Compound & Symmetry & Case & Theory & Remark & Result \\
\hline
monoclinic zirconium dioxide & - & Nb-vacancy pair (Nb$_\text{Zr}$–V$_\text{O}$), charge -2, spin 1/2, on the O site with 4 Zr at a mean 2.21 Å, about C1 symmetry, nucleus: O with 2 Zr at 2.02 to 2.04 Å and 1 Nb at 2.07 Å, 2.07 Å from the atom with the most spin & DD-PBE0 on HSE06 geometries & - & isotropic ¹⁷O hyperfine coupling a -1.87 MHz; axial ¹⁷O hyperfine coupling b (A∥ = a + 2b) -5.10 MHz; net spin on the atom (in its Voronoi cell) 0.042 electrons \\
quartz-type germania & - & Ti on the Ge site, charge +1, spin 1/2, about C1 symmetry, nucleus: O with 1 Ge at 1.76 Å and 1 Ti at 1.77 Å, 2.89 Å from the atom with the most spin & HSE06 & a lower, rearranged state exists & isotropic ¹⁷O hyperfine coupling a -8.28 MHz; axial ¹⁷O hyperfine coupling b (A∥ = a + 2b) -10.9 MHz; quadrupole coupling eQVzz/h of ¹⁷O -3.94 MHz; field-gradient asymmetry η 0.74; net spin on the atom (in its Voronoi cell) 0.066 electrons; net s spin on the atom (in its PAW sphere) 0.002 electrons \\
rutile tin dioxide & - & Al-Ga pair (Al$_\text{Sn}$–Ga$_\text{Sn}$), charge -1, spin 1/2, about Cs symmetry, nucleus: O with 1 Al at 2.09 Å, 1 Sn at 2.19 Å and 1 Ga at 2.23 Å, with the most spin & HSE06 & - & isotropic ¹⁷O hyperfine coupling a -52.6 MHz; axial ¹⁷O hyperfine coupling b (A∥ = a + 2b) -133 MHz; quadrupole coupling eQVzz/h of ¹⁷O -13.8 MHz; field-gradient asymmetry η 0.18; net spin on the atom (in its Voronoi cell) 0.917 electrons; net s spin on the atom (in its PAW sphere) 0.013 electrons \\
MgO & Fm-3m & N on O's site next to N on O's site, charge -1, spin 1/2, about D2h symmetry, nucleus: O with 6 Mg at 2.07 to 2.11 Å, 3.02 Å from the atom with the most spin, mean of 4 alike & PBEsol on HSE06 geometries & - & isotropic ¹⁷O hyperfine coupling a 1.06 MHz; axial ¹⁷O hyperfine coupling b (A∥ = a + 2b) -0.10 MHz; quadrupole coupling eQVzz/h of ¹⁷O 0.42 MHz; net spin on the atom (in its Voronoi cell) -0.001 electrons \\
ordered Hf$_{0.5}$Zr$_{0.5}$O$_{2}$ & #7 & Al-W pair (Al$_\text{Zr}$–W$_\text{Hf}$), polar orthorhombic phase, Hf and Zr in alternate (001) planes, charge -3, spin 1, about C1 symmetry, nucleus: O with 1 Al at 1.83 Å, 1 W at 2.09 Å and 1 Zr at 2.12 Å, 2.09 Å from the atom with the most spin & r2SCAN on HSE06 geometries & in a test radical the isotropic part was over 25% off the all-electron value & isotropic ¹⁷O hyperfine coupling a -9.95 MHz; axial ¹⁷O hyperfine coupling b (A∥ = a + 2b) -4.40 MHz \\
baddeleyite-type hafnia & - & Sn-Y pair (Sn$_\text{Hf}$–Y$_\text{Hf}$), charge +1, spin 1, about C1 symmetry, nucleus: O with 3 Hf at 2.15 to 2.20 Å and 1 O at 2.25 Å, 4.55 Å from the atom with the most spin & HSE06 & - & isotropic ¹⁷O hyperfine coupling a -28.0 MHz; axial ¹⁷O hyperfine coupling b (A∥ = a + 2b) -48.4 MHz; quadrupole coupling eQVzz/h of ¹⁷O -9.99 MHz; field-gradient asymmetry η 0.10; net spin on the atom (in its Voronoi cell) 0.606 electrons; net s spin on the atom (in its PAW sphere) 0.011 electrons \\
α-quartz SiO2 & P3221 & Mg on Si's site next to interstitial Li, charge 0, spin 1/2, about C1 symmetry, nucleus: O with 1 Si at 1.67 Å and 1 Mg at 1.99 Å, with the most spin & HSE06 & - & isotropic ¹⁷O hyperfine coupling a -43.3 MHz; axial ¹⁷O hyperfine coupling b (A∥ = a + 2b) -132 MHz; quadrupole coupling eQVzz/h of ¹⁷O -15.1 MHz; field-gradient asymmetry η 0.44; net spin on the atom (in its Voronoi cell) 0.884 electrons; net s spin on the atom (in its PAW sphere) 0.012 electrons \\
zircon (ZrSiO$_{4}$) & - & La-La pair (La$_\text{Zr}$–La$_\text{Zr}$), charge -1, spin 1/2, about Cs symmetry, nucleus: O with 1 Si at 1.61 Å, 1 Zr at 2.09 Å and 1 La at 2.49 Å, 4.53 Å from the atom with the most spin & r2SCAN on HSE06 geometries & in a test radical the isotropic part was over 25% off the all-electron value & isotropic ¹⁷O hyperfine coupling a -7.88 MHz; axial ¹⁷O hyperfine coupling b (A∥ = a + 2b) -11.7 MHz \\
c-indium(III) oxide & - & Al-Al pair (Al$_\text{In}$–Al$_\text{In}$), charge +1, spin 1/2, on the In site with 6 O at a mean 2.18 Å and the In site with 6 O at a mean 2.19 Å, about C1 symmetry, nucleus: O with 1 Al at 1.88 Å and 2 In at 2.32 to 2.34 Å, with the most spin & r2SCAN on HSE06 geometries & in a test radical the isotropic part was over 25% off the all-electron value & isotropic ¹⁷O hyperfine coupling a -80.3 MHz; axial ¹⁷O hyperfine coupling b (A∥ = a + 2b) -101 MHz \\
tetragonal STO & - & Ru on the Ti site, charge 0, spin 1, about C1 symmetry, nucleus: O with 1 Ti at 1.92 Å, 1 Ru at 1.99 Å and 2 Sr at 2.66 Å, 1.99 Å from the atom with the most spin & r2SCAN on HSE06 geometries & some of the distortion may be the host's own; in a test radical the isotropic part was over 25% off the all-electron value & isotropic ¹⁷O hyperfine coupling a -2.22 MHz; axial ¹⁷O hyperfine coupling b (A∥ = a + 2b) -3.41 MHz \\
wurtzite ZnO & P63mc & Rh on Zn's site, charge 0, spin 3/2, about C3v symmetry, nucleus: O with 3 Zn at 1.96 Å and 1 Rh at 2.14 Å, 2.14 Å from the atom with the most spin & PBEsol on HSE06 geometries & - & isotropic ¹⁷O hyperfine coupling a -19.2 MHz; axial ¹⁷O hyperfine coupling b (A∥ = a + 2b) -5.18 MHz; quadrupole coupling eQVzz/h of ¹⁷O -0.56 MHz; net spin on the atom (in its Voronoi cell) 0.158 electrons \\
β-gallium(III) oxide & #12 & Fe-Mg pair (Fe$_\text{Ga}$–Mg$_\text{Ga}$), charge +1, spin 3/2, on the Ga site with 6 O at a mean 2.00 Å and the Ga site with 6 O at a mean 2.00 Å, about C1 symmetry, nucleus: O with 1 Fe at 1.91 Å and 3 Ga at 1.92 to 2.20 Å, 1.91 Å from the atom with the most spin & PBEsol on HSE06 geometries & the ground state is unsure & isotropic ¹⁷O hyperfine coupling a -1.63 MHz; axial ¹⁷O hyperfine coupling b (A∥ = a + 2b) 2.60 MHz; quadrupole coupling eQVzz/h of ¹⁷O -4.39 MHz; net spin on the atom (in its Voronoi cell) -0.011 electrons \\
corundum (aluminum oxide) & - & Ga-O pair (Ga$_\text{Al}$–O$_\text{i}$), charge +1, spin 1/2, about C1 symmetry, nucleus: O with 1 O at 1.32 Å and 2 Al at 1.88 to 2.03 Å, 1.32 Å from the atom with the most spin & DD-PBE0 on HSE06 geometries & - & isotropic ¹⁷O hyperfine coupling a -30.2 MHz; axial ¹⁷O hyperfine coupling b (A∥ = a + 2b) -53.4 MHz; quadrupole coupling eQVzz/h of ¹⁷O -14.8 MHz; net spin on the atom (in its Voronoi cell) 0.270 electrons \\
rutile TiO2 & P42/mnm & vacancy of O, charge 0, spin 1, about C1 symmetry, nucleus: O with 3 Ti at 1.75 to 2.03 Å, 7.2 Å from the atom with the most spin & PBEsol on HSE06 geometries & - & isotropic ¹⁷O hyperfine coupling a 1.96 MHz; axial ¹⁷O hyperfine coupling b (A∥ = a + 2b) -0.72 MHz; quadrupole coupling eQVzz/h of ¹⁷O 1.09 MHz; net spin on the atom (in its Voronoi cell) 0.011 electrons \\
HfSiO4 & I41/amd & Ti on Hf's site next to a vacancy of Hf, charge -1, spin 1/2, about C1 symmetry, nucleus: O with 1 Si at 1.63 Å and 2 Hf at 2.11 to 2.33 Å, 2.69 Å from the atom with the most spin & DD-PBE0 on HSE06 geometries & this charge is never the stable one & isotropic ¹⁷O hyperfine coupling a -8.51 MHz; axial ¹⁷O hyperfine coupling b (A∥ = a + 2b) -6.80 MHz; quadrupole coupling eQVzz/h of ¹⁷O 3.04 MHz; net spin on the atom (in its Voronoi cell) 0.036 electrons \\
hexagonal La2O3 & P-3m1 & Mn on La's site, charge 0, spin 2, about C1 symmetry, nucleus: O with 1 Mn at 1.93 Å and 3 La at 2.40 to 2.43 Å, 1.93 Å from the atom with the most spin & PBEsol on HSE06 geometries & - & isotropic ¹⁷O hyperfine coupling a -0.22 MHz; axial ¹⁷O hyperfine coupling b (A∥ = a + 2b) 1.88 MHz; quadrupole coupling eQVzz/h of ¹⁷O -2.85 MHz; net spin on the atom (in its Voronoi cell) 0.055 electrons \\